DFT results

According to DFT-PBEsol, Hg substituting for Al in SrAlGeH (P3m1) (1 in 18) (remark: doubtful: it includes the strain energy of another functional's geometry) has a substitutional energy of 0.70 eV.

At the DFT-HSE06 level, an In_Si center (next to 4 Nb, 9 Si and 1 Ti) in Nb2TiSi6 (C222) (1 out of 24) shows a substitutional energy of 1.93 eV.

According to PET-MAD-S 1.6 (machine-learned potential), an Al_Zn center in GaZn2LiS4 (I-42m) (1 out of 8) has a substitutional energy of -0.15 eV.

At the DFT (LDA) level, a Pt_Pd center (site 3 of 3) in Zn6Pd5 (C2/m) (1 out of 15) (remark: doubtful: it includes the strain energy of another functional's geometry) shows a substitutional energy of -0.04 eV.

According to PET-OMat-S (machine-learned potential), a La_Ca center in AlZn7Ca2 (P-4m2) (1 out of 8) has a substitutional energy of -0.67 eV.

According to rev-vdW-DF2, a Br atom occupying an As lattice site in rhombohedral arsenic telluride (1-in-14 replacement) has a substitutional energy of 0.63 eV.

According to PET-OMat-S (machine-learned potential), a Co_Pt center (site 2 of 3) in Pt3Ti4ZrSi8 (Pm) (1 out of 6) has a substitutional energy of 0.28 eV.

According to rVV10, a N_Se center in Ta2Se (P4/nmm) (1 out of 8) has a substitutional energy of -0.21 eV.

According to PBEsol+D3(BJ), a Sn_Sb center in AlCdSbSe (R3m) (1 out of 16) (remark: doubtful: it includes the strain energy of another functional's geometry) has a substitutional energy of 1.24 eV.

According to r2SCAN+SOC, Nb substituting for Zr in Hf2Zr2Al3 (P6/mmm) (1 in 12) (remark: doubtful: it includes the strain energy of another functional's geometry) has a substitutional energy of 0.66 eV.

At the DFT-r2SCAN level, a Ga_Al center in AlFeCo2 (Fm-3m) (1 out of 8) shows a substitutional energy of 0.56 eV.

According to DFT-r2SCAN, Zr substituting for Nb in SrNbIr (P4/nmm) (1 in 8) has a substitutional energy of -0.61 eV.